Computed values

a-In-Ga-O (cation ratio In:Ga = 1:5), In atom (bonded to 5 O; 3.94 Å from the defect) at an O vacancy holding one H (charge +1; as H on metal; the missing O was bonded to 3 Ga; nearest metals Ga at 1.8 Å, Ga at 2.2 Å, Ga at 2.3 Å, Ga at 2.8 Å and Ga at 3.4 Å) | HSE06 on r²SCAN geometries (remark: such values missed their lab check, which had only other elements; a learned potential made the glass) | C_Q(¹¹⁵In): -322 MHz
dissociation of adsorbed SiH3N(C(CH3)(NCH(CH3)2))(CH(CH3)2) into adsorbed iPr-amd and adsorbed SiH3 on Co/Si-terminated CoSi(100), iPr-amd: N,N'-diisopropylacetamidinate | RPBE//rev-vdW-DF2 (remark: a lower path, on which other bonds change too, may exist; it probably has a faster way to split) | ETS − EIS, with the adsorbed reactant as initial state: 1.79 eV | transition-state level on the energy profile, with the gas-phase reactant as zero: 1.55 eV
MoO2Cl2* on Mo(111) | detailed balance with unit sticking on RPBE//rev-vdW-DF2 (remark: the same calculation in rev-vdW-DF2 missed its lab check on binding energies; some starts fell apart, so it may be short-lived) | base-10 logarithm of the desorption rate constant in s⁻¹ at 200 °C: -26.0 | base-10 logarithm of the desorption rate constant in s⁻¹ at 300 °C: -18.3 | base-10 logarithm of the desorption rate constant in s⁻¹ at 400 °C: -12.9
isolated Tc⁰–Hg⁰ atom pair, pair energy minus the sum of the isolated-atom energies, lowest state found | scalar-relativistic ωB97M-V (remark: not checked against measurements) | pair interaction energy at an interatomic distance of 0.4 Å: 7819.0 eV | pair interaction energy at an interatomic distance of 0.45 Å: 5446.2 eV | pair interaction energy at an interatomic distance of 0.5 Å: 3887.7 eV | pair interaction energy at an interatomic distance of 0.6 Å: 2136.0 eV | pair interaction energy at an interatomic distance of 0.7 Å: 1240.9 eV | pair interaction energy at an interatomic distance of 0.8 Å: 732.7 eV
monoclinic zirconia (P21/c, No. 14), native oxygen interstitial, charge +1, spin 1/2, about C1 symmetry, nucleus: O with 1 O at 1.36 Å and 3 Zr at 2.19 to 2.79 Å, part of the defect and with the most spin | DD-PBE0 on HSE06 geometries (remark: this charge is never the stable one; the sign means little, as η is near 1) | nuclear quadrupole coupling constant of ¹⁷O: 14.3 MHz
amorphous indium gallium zinc oxide with an atomic ratio of In:Ga:Zn = 4:1:1, O atom (of those within 4 Å) whose 1s level changes most at an O vacancy (charge +2) | r²SCAN with a full core hole (remark: such values missed their lab check; a learned potential made the glass; some sites include a lasting rearrangement of the glass) | center of gravity of the O K-edge absorption from 528 to 548 eV (mean of the 3 sites coordinated to 2 In, 1 Ga and 1 Zn, with 1 eV broadening, energy scale calibrated to the measured ZnO peak): 538.38 eV | O K-edge NEXAFS centroid position (528 to 548 eV, broadened by 1 eV, energy axis calibrated on the experimental ZnO peak, mean of the 3 absorbing sites with a first coordination shell of 3 In): 538.16 eV | shift in the O K-edge absorption threshold from that of the same atom with no defect, average of 16 sites: -0.28 eV | ΔE_onset (O K-edge XAS, same atom with defect minus without, min over 16 sites): -1.38 eV | displacement of the oxygen K-edge absorption threshold energy from the same atom's defect-free value, maximum over 16 sites: 0.40 eV | site-to-site variation in the shift of the oxygen K-edge onset (1σ, 16 sites): 0.41 eV
gaseous MoCl2 | PBE0-D3(BJ) | dipole moment μ: 2.56 D | highest occupied molecular orbital (HOMO) energy: -6.72 eV | calculated E_gap (HOMO-LUMO): 3.21 eV | ZPVE: 5.2 kJ mol⁻¹ | standard-state entropy at 298 K: 314 J/(mol K) | harmonic frequency of the mode with the highest IR intensity: 419 1/cm
N dopant at the O site of amorphous Ga-Zn-O with cation ratio Ga:Zn = 1:5, oxygen position formerly bound to one gallium (1.80 Å) and two zinc atoms (1.89, 1.98 Å) | HISS (remark: a learned potential made the glass; not checked against measurements, and a related check on crystals missed; one site in one model) | (+1/-1) defect level below the bottom of the conduction band: 1.16 eV | (+1/-1) defect level above the top of the valence band: 2.23 eV
hydroxylated α-cristobalite SiO2(101) (single silanols, 4.9 OH/nm²), C atom (in a molecule with no bond to the surface; bonded to 2 H and 2 C; C-C 1.52 to 1.53 Å) of intact adsorbed BuPO3H2, θ = 0.61 nm⁻² | r²SCAN on r²SCAN+rVV10 geometries | C Bader charge (ground state): 0.03 e | q_Bader(C) with the core hole (hole charge included): -1.10 e | screening electrons gained by the adsorbate with the core hole (Bader count, which overstates charge transfer): 0.04
SiO2 on 4H-SiC(1-100), Si atom (bonded to 4 C at 1.84 to 1.91 Å; 1.8 Å from the defect's centre; 1.1 Å into the 4H-SiC from the interface) at a C dangling bond (backed by three Si) (charge 0; spin moment 1 μB; 1.4 Å into the 4H-SiC from the interface) in a stack | HSE06 ΔSCF (remark: atoms' shifts narrowly missed their lab check; one small model of the interface; the mean of any spin-split line; the frozen core made Si's shifts 12% too large in test molecules) | Si 2p chemical shift relative to the same atom in the absence of the defect: -0.05 eV
SiH2(NEt2)2 adsorbed on Ru(0001), with a quarter layer of O in hcp hollows (2×2), 0.57 intact molecules per nm² | r²SCAN+rVV10 (remark: not checked against measurements; partly dissociated, with a bond stretched by over 18%; at best metastable, as a reacted form is lower in r2SCAN+rVV10; a bond of the surface opens) | adsorption energy (negative if bound): -2.54 eV
amorphous In-Ga-Zn oxide (In:Ga:Zn = 4:2:3), O atom (neighbours Ga at 1.94 Å (which has 5 O), Zn at 1.96 Å (4 O), In at 2.21 Å (6 O), In at 2.25 Å (5 O); 2.45 Å from the defect) at an O vacancy (charge 0; the missing O was bonded to 3 In and 1 Zn; nearest metals In at 1.9 Å, In at 2.2 Å, Zn at 2.3 Å, In at 2.3 Å and Zn at 3.2 Å) | HSE06 ΔSCF on r²SCAN geometries (remark: not checked against measurements; a learned potential made the glass; it may ionize in a larger cell) | O 1s binding energy relative to the average for oxygen in the defect-free film: -0.23 eV
CoCl2(10-14) slab, reaction Co* + Cl* + HCOOH(g) → Co(HCOO)* + HCl(g) at a top Co atom (originally bonded to 5 Cl), simulation cell with a 1.49 nm² cross-section parallel to the surface | ωB97M-V//r²SCAN+rVV10 (remark: not checked against measurements) | reaction energy ΔE for taking up the ligand: 0.18 eV
polar dissociation of an isolated GeH3(NH2) molecule to GeH2(NH2)⁺ and H⁻ by electron impact | CCSD(T)//ωB97X-D3(BJ) (remark: not checked against measurements) | thermodynamic threshold (T = 0 K): 9.56 eV
diamond cubic silicon (Fd-3m, No. 227), palladium in an interstitial position, best-case growth conditions for incorporation, μ_Pd = -1.02 eV with the elemental standard state as zero | r²SCAN with HSE06 band edges (remark: a lower state may be missing; the defect may not keep this charge in a larger cell; not checked against measurements) | E_f(q = +1, EF = E_VBM): 1.89 eV
free-standing (011) slab of polar orthorhombic (Pca21) HfO2 with 8 cation layers, P ∥ c, 1 × (O → 2 F) per face, 37 Å² cell | r²SCAN+rVV10 (remark: not checked against measurements; it may have no barrier to the lower form; only metastable) | polar displacement at the film centre normalised to bulk, projected on the bulk polarisation direction: 37 % | modulus of the in-plane polar displacement uIP (cations relative to anions, slab centre): 0.102 Å | polar displacement of cations relative to anions at the film center, toward the positive surface: 0.051 Å
tetragonal (P42/nmc) HfO2 with Ti on 3.12% of the cation sites, stress-free, one quasi-random Hf31TiO64 cell | r²SCAN+rVV10 | effective number of nearest neighbors of Ti: 4.1 | mean bond length at Ti sites: 1.879 Å | effective number of nearest neighbors of Hf: 6.6 | mean bond length at Hf sites: 2.136 Å | effective number of nearest neighbors of O: 3.2 | mean bond length at O sites: 2.126 Å
2H-WSe2 (P63/mmc) with Ta on 3.12% of the W sites (5.0×10²⁰ cm⁻³), bulk layered crystal, periodic array of neutral dopants, at the undoped r2SCAN+rVV10 lattice, no spin-orbit coupling | LAK on r²SCAN+rVV10 geometries (remark: not checked against measurements) | ratio of doped to pristine band group velocity at the Fermi level, with supercell folding corrected for: 0.97 | unfolded-band spectral weight at kF: 79 % | Ta-projected weight of the band at EF: 5.9 % | fraction of the band on the replaced host atom prior to doping, at the Fermi surface: 2.3 %
bare Ir(111), surface Ir atom (bonded to 9 Ir, and to C of the adsorbate; 0.2 Å above the adsorbate-free surface's top heavy atom) beside intact adsorbed COS, coverage 0.98 per nm² | r²SCAN ΔSCF on r²SCAN+rVV10 geometries (remark: its lab check passed, but had no case like this; at best metastable, as a reacted form is lower) | EB(Ir 4f7/2) (EF = 0, calibrated to one experimental line): 60.89 eV | XPS chemical shift of Ir 4f7/2 from the substrate component: 0.08 eV | initial-state Ir 4f7/2 chemical shift referenced to the substrate signal: -0.09 eV | final-state relaxation term in BE(Ir 4f7/2) − BE(substrate Ir 4f7/2): 0.17 eV
wurtzite AlN with Mg and Zr substituting for 12.5% and 12.5% of all cations, respectively, and occupying entire [0001] cation columns, fully relaxed Al36Mg6Zr6N48 supercell | LDA (remark: not checked against measurements) | unit-cell dimension a: 3.193 Å | lattice constant c: 4.959 Å
surface reaction CHNH2(ads) → CHNH(ads) + H(ads) on ScSi(010) with mixed Sc/Si termination (c < a < b) | harmonic transition-state theory on RPBE//rev-vdW-DF2 | decadic logarithm of the forward rate coefficient in s⁻¹ at 200 °C: 6.9 | decadic logarithm of the forward rate coefficient in s⁻¹ at 300 °C: 8.1 | decadic logarithm of the forward rate coefficient in s⁻¹ at 400 °C: 9.0 | common logarithm of the rate constant of the back reaction in s⁻¹ per site, at 300 °C and unit coverages: 1.1
rhombohedral La3Pt4 (R-3, No. 148), after r2SCAN structural relaxation | r²SCAN + SOC | Fermi velocity averaged over the Fermi surface: 3.13 ×10⁵ m/s
rhodium interstitial in hydrogenated silicon nitride glass (SiN:H), 20 at.% hydrogen, net charge +1, mean of the cells | r2SCAN (remark: not checked against measurements; the glass is a bond-switching model; a lower path may be missing; a saddle is unconfirmed) | energy barrier to migrate 10 Å from the most stable site: 3.10 eV
interstitial H near the a-ZrO2/a-Al2O3 interface, 1.7 Å deep in the amorphous Al2O3 measured from interface #1, number of bonds: 1 to O for charge +1 e, 1 to Al for charge -1 e | TASK (remark: one site in one model; shallow levels aren't counted) | stable charge state at the VBM of amorphous ZrO2: 1 e | equilibrium defect charge in the n-type limit, EF = EC of amorphous ZrO2: -1 e